Computed values

Compound & Space group & System & Functional & Remark & Result \\
\hline
polar orthorhombic ZrO$_{2}$(111) thin film (space group Pca2_1) with platinum (111) top and bottom electrodes shorted together & - & t$_{FE}$ = 6 cation layers, Pt (fcc) strained to the FE, abrupt interfaces, single domain, P referenced to Fm-3m fluorite & RPBE on r2SCAN+rVV10 geometries & the same calculation in r2SCAN+rVV10 missed its lab check; includes any change in the interface's bonding & change in the electron barrier on polarization switching (pointing away from the electrode minus toward it) 0.07 eV \\
monoclinic HfO$_{2}$ & P2$_{1}$/c & As$_\text{Hf}$, net spin moment: 0 μB for charge -3, 1 μB for charge -4 & DFT (r2SCAN) & one charge is never the lowest (negative U); the same atoms are lower as another defect; a lower electronic state was found; it has rearranged away from the named sites; one charge would lose its carrier to a band; such values missed their lab check & relaxation energy (charge -3, from the geometry of charge -4) 2.76 eV \\
monoclinic ZrO2 & P21/c & interstitial Zr, charge -1, spin 1/2, about C1 symmetry, nucleus: Zr with 6 O at 2.13 to 2.48 Å and 2 Zr at 2.63 to 2.67 Å, part of the defect, 2.67 Å from the atom with the most spin & DD-PBE0 on HSE06 geometries & hardly checked against measurements for such a metal; much of the isotropic part may be the PAW potential's error; the isotropic part is numerically unsure by about 3 MHz; the orbital term is left out, and may be large; the isotropic part lacks core polarization & isotropic ⁹¹Zr hyperfine coupling a -71.3 MHz \\
CoAl & Pm$\bar{3}$m & randomly placed Co vacancies, 12% of Co sites, equivalent to 6.1 per 100 total lattice sites & DFT (PBEsol) & - & density of states at the Fermi level 0.36 states/(eV atom) \\